{"compound": "HfZrCl8", "space_group": "P2", "method": "HSEsol", "remark": "doubtful: it includes the strain energy of another functional's geometry", "energy of mixing ΔE_mix (reference states: HfCl₄ and ZrCl₄, both in space group P2/c) [meV per atom]": -0.147}